Simulation summary

According to PBE+D3(BJ), cubic perovskite lanthanum aluminate ([110] axis strained uniaxially by -1.5%) (remark: doubtful) has a harmonic mean of the directional hole effective masses of 0.858 mₑ.